With HSE, we obtain for Lu2O2Se (P-3m1) a theoretical band gap Eg of 3.06 eV.